{"formula": "niobium at the Σ3 (112)[11̄0] symmetric tilt grain boundary in fcc rhodium", "case": "substituting on the most open Rh site, one solute atom per 0.71 nm²", "xc": "DFT (r2SCAN)", "remark": "this method missed its lab check", "segregation energy ΔE_seg from a bulk Rh substitutional site (negative if bound) [eV]": 0.08}